AlNdO$_{3}$ (R$\bar{3}$c)
functional: DFT-r2SCAN
rms vibrational amplitude of neodymium in the c direction at 298 K: 0.066 Å
root mean square atomic displacement (Nd, ⊥ c, 298 K): 0.062 Å
rms vibrational amplitude of aluminum in the c direction at 298 K: 0.054 Å
root mean square atomic displacement (Al, ⊥ c, 298 K): 0.055 Å
rms vibrational amplitude of oxygen in the c direction at 298 K: 0.076 Å
root mean square atomic displacement (O, ⊥ c, 298 K): 0.071 Å